Compound, Theory, Remark, Result
BaₓCa₁₋ₓSnO₃ (x = 0.5)/LaₓBi₁₋ₓScO₃ (x = 0.5) grown on BaSnO₃(001), a dielectric-dependent hybrid + spin-orbit coupling, -, valence-band offset (Ba₀.₅Ca₀.₅SnO₃ minus La₀.₅Bi₀.₅ScO₃) -1.444 eV; computed band gap Eg of Ba₀.₅Ca₀.₅SnO₃ 3.683 eV; computed band gap Eg of La₀.₅Bi₀.₅ScO₃ 3.858 eV
NaTaₓSb₁₋ₓO₃ (x = 0.25)/AgNbO₃ grown on NaTa₀.₂₅Sb₀.₇₅O₃(001), a dielectric-dependent hybrid + spin-orbit coupling, -, valence-band offset (NaTa₀.₂₅Sb₀.₇₅O₃ minus AgNbO₃) -1.798 eV; computed band gap Eg of NaTa₀.₂₅Sb₀.₇₅O₃ 4.698 eV; computed band gap Eg of AgNbO₃ 2.009 eV
LaScₓIn₁₋ₓO₃ (x = 0.25)/LaₓBi₁₋ₓLuO₃ (x = 0.5) grown on La₀.₅Bi₀.₅LuO₃(001), a dielectric-dependent hybrid + spin-orbit coupling, -, valence-band offset (LaSc₀.₂₅In₀.₇₅O₃ minus La₀.₅Bi₀.₅LuO₃) -0.650 eV; computed band gap Eg of LaSc₀.₂₅In₀.₇₅O₃ 5.350 eV; computed band gap Eg of La₀.₅Bi₀.₅LuO₃ 3.986 eV
LaScO₃/PbZrₓSn₁₋ₓO₃ (x = 0.25) grown on LaScO₃(001), a dielectric-dependent hybrid + spin-orbit coupling, -, valence-band offset (LaScO₃ minus PbZr₀.₂₅Sn₀.₇₅O₃) -0.458 eV; computed band gap Eg of LaScO₃ 6.168 eV; computed band gap Eg of PbZr₀.₂₅Sn₀.₇₅O₃ 3.424 eV
LaScO₃/CaZrₓHf₁₋ₓO₃ (x = 0.5) grown on LaScO₃(001), a dielectric-dependent hybrid + spin-orbit coupling, -, valence-band offset (LaScO₃ minus CaZr₀.₅Hf₀.₅O₃) 0.498 eV; computed band gap Eg of LaScO₃ 6.168 eV; computed band gap Eg of CaZr₀.₅Hf₀.₅O₃ 6.317 eV
In₀.₁₈₇₅Al₀.₀₆₂₅Ga₀.₇₅N/GaN grown on GaN(10−10), HSE06 + spin-orbit coupling, this method failed a lab check: barrier for holes, valence-band offset (In₀.₁₈₇₅Al₀.₀₆₂₅Ga₀.₇₅N minus GaN) 0.126 eV
K₀.₅Ag₀.₅Ta₀.₅Nb₀.₅O₃/BiScO₃ grown on K₀.₅Ag₀.₅Ta₀.₅Nb₀.₅O₃(001), a dielectric-dependent hybrid + spin-orbit coupling, -, valence-band offset (K₀.₅Ag₀.₅Ta₀.₅Nb₀.₅O₃ minus BiScO₃) -0.370 eV; computed band gap Eg of K₀.₅Ag₀.₅Ta₀.₅Nb₀.₅O₃ 3.114 eV; computed band gap Eg of BiScO₃ 3.573 eV
CaHfO₃/BaTiO₃ grown on PrScO₃(001), a dielectric-dependent hybrid + spin-orbit coupling, -, valence-band offset (CaHfO₃ minus BaTiO₃) -0.740 eV; computed band gap Eg of CaHfO₃ 6.637 eV; computed band gap Eg of BaTiO₃ 3.127 eV
AgTaO₃/Sr₀.₅Ca₀.₅Hf₀.₅Ti₀.₅O₃ grown on SrTiO₃(001), a dielectric-dependent hybrid + spin-orbit coupling, -, valence-band offset (AgTaO₃ minus Sr₀.₅Ca₀.₅Hf₀.₅Ti₀.₅O₃) 0.816 eV; computed band gap Eg of AgTaO₃ 3.285 eV; computed band gap Eg of Sr₀.₅Ca₀.₅Hf₀.₅Ti₀.₅O₃ 4.798 eV
Si₁₋ₓGeₓ (x = 0.96875)/ZnS₁₋ₓSeₓ (x = 0.625) grown on Ge(110), HSE06 + spin-orbit coupling, -, valence-band offset (Si₀.₀₃₁₂₅Ge₀.₉₆₈₇₅ minus ZnS₀.₃₇₅Se₀.₆₂₅) 1.689 eV; computed band gap Eg of Si₀.₀₃₁₂₅Ge₀.₉₆₈₇₅ 0.724 eV; computed band gap Eg of ZnS₀.₃₇₅Se₀.₆₂₅ 2.409 eV
Ge₁₋ₓSnₓ (x = 0.09375)/ZnS₀.₅Se₀.₄₃₇₅Te₀.₀₆₂₅ grown on GaAs(110), HSE06 + spin-orbit coupling, -, valence-band offset (Ge₀.₉₀₆₂₅Sn₀.₀₉₃₇₅ minus ZnS₀.₅Se₀.₄₃₇₅Te₀.₀₆₂₅) 1.768 eV; computed band gap Eg of Ge₀.₉₀₆₂₅Sn₀.₀₉₃₇₅ 0.366 eV; computed band gap Eg of ZnS₀.₅Se₀.₄₃₇₅Te₀.₀₆₂₅ 2.313 eV
PbTiO₃/PbHfO₃ grown on PrScO₃(001), a dielectric-dependent hybrid + spin-orbit coupling, -, valence-band offset (PbTiO₃ minus PbHfO₃) 0.260 eV; computed band gap Eg of PbTiO₃ 2.304 eV; computed band gap Eg of PbHfO₃ 3.424 eV
β-Al₁.₂₅In₀.₂₅Ga₀.₅O₃/β-Ga₂O₃ grown on β-Al₀.₇₅In₀.₂₅GaO₃(001), a dielectric-dependent hybrid + spin-orbit coupling, this method failed a lab check: barrier for holes, valence-band offset (β-Al₁.₂₅In₀.₂₅Ga₀.₅O₃ minus β-Ga₂O₃) -0.233 eV
SrZrO3/PbZr0.75Ti0.25O3 on PbZr0.75Ti0.25O3(001), a dielectric-dependent hybrid + spin-orbit coupling, -, valence-band offset (SrZrO₃ minus PbZr₀.₇₅Ti₀.₂₅O₃) -1.288 eV; computed band gap Eg of SrZrO₃ 5.916 eV; computed band gap Eg of PbZr₀.₇₅Ti₀.₂₅O₃ 3.235 eV
β-(InₓGa₁₋ₓ)₂O₃ (x = 0.125)/β-(AlₓGa₁₋ₓ)₂O₃ (x = 0.375) grown on β-Ga₂O₃(001), a dielectric-dependent hybrid + spin-orbit coupling, this method failed a lab check: barrier for holes, valence-band offset (β-In₀.₂₅Ga₁.₇₅O₃ minus β-Al₀.₇₅Ga₁.₂₅O₃) 0.036 eV
Al₀.₁₈₇₅Ga₀.₈₁₂₅P₀.₆₈₇₅Sb₀.₃₁₂₅/Ge grown on Ge(110), HSE06 + spin-orbit coupling, -, valence-band offset (Al₀.₁₈₇₅Ga₀.₈₁₂₅P₀.₆₈₇₅Sb₀.₃₁₂₅ minus Ge) -0.521 eV; computed band gap Eg of Al₀.₁₈₇₅Ga₀.₈₁₂₅P₀.₆₈₇₅Sb₀.₃₁₂₅ 1.492 eV; computed band gap Eg of Ge 0.716 eV
AlₓGa₁₋ₓN (x = 0.75)/GaN grown on AlN(0001), HSE06 + spin-orbit coupling, this method failed a lab check: barrier for holes, valence-band offset (Al₀.₇₅Ga₀.₂₅N minus GaN) -0.771 eV
β-Ga₂O₃/β-Al₁.₂₅In₀.₂₅Ga₀.₅O₃ grown on β-Al₁.₂₅In₀.₂₅Ga₀.₅O₃(001), a dielectric-dependent hybrid + spin-orbit coupling, this method failed a lab check: barrier for holes, valence-band offset (β-Ga₂O₃ minus β-Al₁.₂₅In₀.₂₅Ga₀.₅O₃) 0.197 eV
β-(AlₓGa₁₋ₓ)₂O₃ (x = 0.125)/β-Al₁.₂₅In₀.₅Ga₀.₂₅O₃ grown on β-Al₀.₂₅Ga₁.₇₅O₃(010), a dielectric-dependent hybrid + spin-orbit coupling, this method failed a lab check: barrier for holes, valence-band offset (β-Al₀.₂₅Ga₁.₇₅O₃ minus β-Al₁.₂₅In₀.₅Ga₀.₂₅O₃) 0.155 eV
Ge/ZnS0.1875Se0.8125 on Ge(110), HSE06 + spin-orbit coupling, -, valence-band offset (Ge minus ZnS₀.₁₈₇₅Se₀.₈₁₂₅) 1.618 eV; computed band gap Eg of Ge 0.716 eV; computed band gap Eg of ZnS₀.₁₈₇₅Se₀.₈₁₂₅ 2.360 eV
BaSnO₃/Sr₀.₅Pb₀.₅Zr₀.₅Ti₀.₅O₃ grown on BaSnO₃(001), a dielectric-dependent hybrid + spin-orbit coupling, -, valence-band offset (BaSnO₃ minus Sr₀.₅Pb₀.₅Zr₀.₅Ti₀.₅O₃) -1.348 eV; computed band gap Eg of BaSnO₃ 3.031 eV; computed band gap Eg of Sr₀.₅Pb₀.₅Zr₀.₅Ti₀.₅O₃ 3.319 eV
SrZrₓSn₁₋ₓO₃ (x = 0.25)/BaₓPb₁₋ₓZrO₃ (x = 0.5) grown on Ba₀.₅Pb₀.₅ZrO₃(001), a dielectric-dependent hybrid + spin-orbit coupling, -, valence-band offset (SrZr₀.₂₅Sn₀.₇₅O₃ minus Ba₀.₅Pb₀.₅ZrO₃) -0.979 eV; computed band gap Eg of SrZr₀.₂₅Sn₀.₇₅O₃ 4.928 eV; computed band gap Eg of Ba₀.₅Pb₀.₅ZrO₃ 4.388 eV
SrZrO₃/CaZrO₃ grown on LaInO₃(001), a dielectric-dependent hybrid + spin-orbit coupling, -, valence-band offset (SrZrO₃ minus CaZrO₃) -0.106 eV; computed band gap Eg of SrZrO₃ 5.917 eV; computed band gap Eg of CaZrO₃ 5.945 eV
PbHf0.5Ge0.5O3/YScO3 on PbHf0.5Ge0.5O3(001), a dielectric-dependent hybrid + spin-orbit coupling, -, valence-band offset (PbHf₀.₅Ge₀.₅O₃ minus YScO₃) 0.644 eV; computed band gap Eg of PbHf₀.₅Ge₀.₅O₃ 3.421 eV; computed band gap Eg of YScO₃ 6.596 eV